crystal & space group & method & result \\
\hline
SrMg3In2 & C2/m & r2SCAN meta-GGA & ⟨V_Bader⟩(Sr) 23.0 Å^3; ⟨V_Bader⟩(Mg) 11.0 Å^3; ⟨V_Bader⟩(In) 54.6 Å^3 \\
BaAu6Al & R-3m & r2SCAN meta-GGA & ⟨V_Bader⟩(Ba) 25.5 Å^3; ⟨V_Bader⟩(Au) 24.7 Å^3; ⟨V_Bader⟩(Al) 6.4 Å^3 \\